{"formula": "BaSrZr3O8", "sg": "Cm, monoclinic", "xc": "r²SCAN+rVV10", "CBM effective mass [mₑ]": 1.74}
{"formula": "Hf2Sn3S6Se4", "sg": "P3m1, trigonal", "case": "at a pressure of 2 GPa", "xc": "rev-vdW-DF2", "CBM effective mass [mₑ]": 0.50}
{"formula": "SrGeF6", "sg": "R-3m, rhombohedral", "xc": "SOGGA", "CBM effective mass [mₑ]": 0.58}
{"formula": "SbCr2AlO6", "sg": "R3, rhombohedral", "xc": "TASK", "remark": "doubtful", "CBM effective mass [mₑ]": 1.72}